Task: estimate the ωB97M-V//PBE0-D3(BJ) result for the gas-phase reaction Y(Me-amd)3 + H2O → Y(OH)(Me-amd)2 + HMe-amd (Me-amd: N,N'-dimethylacetamidinato) (remark: not checked against measurements).
Answer: G(products) − G(reactants) at 298 K and 1 bar 4 kJ mol⁻¹, G(products) − G(reactants) at 500 K and 1 bar -6 kJ mol⁻¹ and G(products) − G(reactants) at 700 K and 1 bar -18 kJ mol⁻¹